DFT results

formula  case  method  result
chlorine-terminated Si(001)-2×1 surface  reaction SiCl2(g) + Cl* → SiCl3* (insertion in a surface bond) at a surface Ge atom next to Si, 2.36 nm² cell  r2SCAN+rVV10  d(Si-Ge) of the new bond, product 2.39 angstrom; d(Si-Cl) of the new bond, product 2.04 angstrom
clean Ge(001)-2×1  reaction SiHCl3(g) → SiHCl2* + Cl* (dissociative adsorption; the two halves go to the two atoms of one dimer) at whichever two nearby dimer atoms give the lowest path (bare Ge and bare Ge), 2.56 nm² cell  r2SCAN+rVV10  d(Si-Ge) of the new bond, product 2.36 angstrom; d(Cl-Ge) of the new bond, product 2.20 angstrom